First-principles data

Dimethylbis(methylcyclopentadienyl)hafnium adsorbed on a full inhibitor layer of acetylacetone (enol) (bound by Hacac + OH* → C5H7O2* + H2O; 3.3 per nm²), less one molecule per cell, on a-HfO₂ with a surface OH coverage of 6.7 per nm² (1.19 nm² cell) was studied in transition-state theory on rev-vdW-DF2//r2SCAN+rVV10 (remark: not checked against measurements; one patch of a glass that a learned potential made; with estimated vibrations), where its log10 of the first-order rate constant for molecular desorption in s⁻¹ at 150 °C equals 12.2.